Calculated properties

Compound	Symmetry	Theory	Result
SnIn3Au4Ba2	P-4m2, tetragonal	r2SCAN	mean Bader charge on barium atoms 1.33 e; mean Bader charge on gold atoms -1.03 e; mean Bader charge on indium atoms 0.41 e; mean Bader charge on tin atoms 0.22 e
AlAgCl4	I-4, tetragonal	r2SCAN+rVV10	mean Bader charge on silver atoms 0.60 e; mean Bader charge on aluminum atoms 2.46 e; mean Bader charge on chlorine atoms -0.76 e
SnCs2S2	P2_1/c, monoclinic	r2SCAN+rVV10	mean Bader charge on cesium atoms 0.78 e; mean Bader charge on tin atoms 0.81 e; mean Bader charge on sulfur atoms -1.19 e
Ag3Ba2LiSb4	P-4m2, tetragonal	r2SCAN+rVV10	mean Bader charge on lithium atoms 0.86 e; mean Bader charge on barium atoms 1.32 e; mean Bader charge on silver atoms -0.28 e; mean Bader charge on antimony atoms -0.66 e
In3Zn2	P6_3/mmc, hexagonal	r2SCAN	mean Bader charge on zinc atoms -0.22 e; mean Bader charge on indium atoms 0.14 e
Y2MnGa10	I4/mmm	r2SCAN	mean Bader charge on yttrium atoms 1.64 e; mean Bader charge on manganese atoms 0.16 e; mean Bader charge on gallium atoms -0.34 e
Al2Ag3Ba	Cmcm, orthorhombic	r2SCAN	mean Bader charge on barium atoms 1.27 e; mean Bader charge on silver atoms -1.09 e; mean Bader charge on aluminum atoms 1.01 e
ZnAuCe	Pnma, orthorhombic	r2SCAN	mean Bader charge on cerium atoms 1.47 e; mean Bader charge on gold atoms -1.39 e; mean Bader charge on zinc atoms -0.08 e
GaNa2CsF6	R3, rhombohedral	r2SCAN	mean Bader charge on cesium atoms 0.92 e; mean Bader charge on sodium atoms 0.91 e; mean Bader charge on gallium atoms 2.18 e; mean Bader charge on fluorine atoms -0.82 e
MnCs3Cl5	I4/mcm, tetragonal	r2SCAN+U+rVV10	mean Bader charge on cesium atoms 0.86 e; mean Bader charge on manganese atoms 1.38 e; mean Bader charge on chlorine atoms -0.80 e
Zr3NbRu4	Pmmm	r2SCAN	mean Bader charge on zirconium atoms 1.55 e; mean Bader charge on niobium atoms 1.10 e; mean Bader charge on ruthenium atoms -1.44 e
Zn3AgLa4	P4/mmm, tetragonal	r2SCAN	mean Bader charge on lanthanum atoms 1.16 e; mean Bader charge on silver atoms -1.23 e; mean Bader charge on zinc atoms -1.13 e
TlRbSiTeSe2	C2/m, monoclinic	r2SCAN+rVV10	mean Bader charge on rubidium atoms 0.82 e; mean Bader charge on thallium atoms 0.55 e; mean Bader charge on silicon atoms 1.68 e; mean Bader charge on tellurium atoms -0.69 e; mean Bader charge on selenium atoms -1.18 e
K2HfP2O8	P-3, trigonal	r2SCAN	mean Bader charge on potassium atoms 0.89 e; mean Bader charge on hafnium atoms 2.85 e; mean Bader charge on phosphorus atoms 3.88 e; mean Bader charge on oxygen atoms -1.55 e
TiMnRu2	Fm-3m	r2SCAN	mean Bader charge on titanium atoms 1.45 e; mean Bader charge on manganese atoms 0.64 e; mean Bader charge on ruthenium atoms -1.05 e
KSb2(PO4)(SO4)2	P-1	r2SCAN	mean Bader charge on potassium atoms 0.91 e; mean Bader charge on antimony atoms 2.16 e; mean Bader charge on phosphorus atoms 3.91 e; mean Bader charge on sulfur atoms 4.05 e; mean Bader charge on oxygen atoms -1.44 e
Y6As3P2Te	C2/m, monoclinic	r2SCAN	mean Bader charge on yttrium atoms 1.82 e; mean Bader charge on arsenic atoms -1.87 e; mean Bader charge on phosphorus atoms -1.94 e; mean Bader charge on tellurium atoms -1.40 e
Al3V2Ti4N3	C2/c, monoclinic	r2SCAN	mean Bader charge on titanium atoms 1.38 e; mean Bader charge on vanadium atoms 0.90 e; mean Bader charge on aluminum atoms -0.63 e; mean Bader charge on nitrogen atoms -1.81 e
BaBiO5As	P-1, triclinic	r2SCAN	mean Bader charge on barium atoms 1.66 e; mean Bader charge on bismuth atoms 1.94 e; mean Bader charge on arsenic atoms 2.79 e; mean Bader charge on oxygen atoms -1.28 e
ZnCaSi3O8	P-1, triclinic	r2SCAN	mean Bader charge on calcium atoms 1.67 e; mean Bader charge on zinc atoms 1.36 e; mean Bader charge on silicon atoms 3.34 e; mean Bader charge on oxygen atoms -1.63 e
AlCrP	I4mm, tetragonal	r2SCAN	mean Bader charge on chromium atoms -0.23 e; mean Bader charge on aluminum atoms 1.80 e; mean Bader charge on phosphorus atoms -1.57 e
Al2TeO6	P4_2/mnm, tetragonal	r2SCAN	mean Bader charge on aluminum atoms 2.60 e; mean Bader charge on tellurium atoms 3.51 e; mean Bader charge on oxygen atoms -1.45 e
GaNaCl3	P2_1/m, monoclinic	r2SCAN+rVV10	mean Bader charge on sodium atoms 0.89 e; mean Bader charge on gallium atoms 1.14 e; mean Bader charge on chlorine atoms -0.68 e
ZnAg2SeBr2	Cmc2_1, orthorhombic	r2SCAN+rVV10	mean Bader charge on silver atoms 0.42 e; mean Bader charge on zinc atoms 0.91 e; mean Bader charge on selenium atoms -0.72 e; mean Bader charge on bromine atoms -0.51 e